DFT results

At the MACE-MPA-0 (machine-learned potential) level, In₂SrGe₂O₈ (P-3) shows a formation energy per atom of -1.99 eV per atom.